Simulation summary

r2SCAN gives Y$_4$GeN$_3$ (21$\bar{3}$0) in P6$_3$/mmc (top layer Ge (out of Y$_2$GeN$_2$), then 2 Y (out of Y$_4$N$_2$), 2 N (out of Y$_2$GeN$_2$), Y$_2$Ge (out of Y$_2$GeN$_2$), Y$_2$N$_2$ (out of Y$_4$N$_2$), Y$_2$N$_2$ (out of Y$_2$GeN$_2$) and Y$_2$GeN$_2$) an outer atoms move out from slab middle (Ge) of -0.67 Å.
r2SCAN gives the (110) surface of Cd2OSe in I-42d (ending in Cd over OSe) an outer atoms move out from slab middle (Cd) of -0.48 Å.